Simulation summary

Task: estimate the PBEsol result for the (010) surface of Cs2NH5 [Cm] (10.9 Å film).
Answer: ionization potential 3.14 eV

Task: estimate the r²SCAN result for Bi2RuO6 [C2/m].
Answer: a-axis length 15.90 Å, lattice parameter b 3.783 Å and c-axis lattice parameter 8.046 Å